First-principles data

rhombohedral NbCrCN (space group R3m, rhombohedral) by PET-OMat-S (machine-learned potential) → cell volume per atom 10 Å3/atom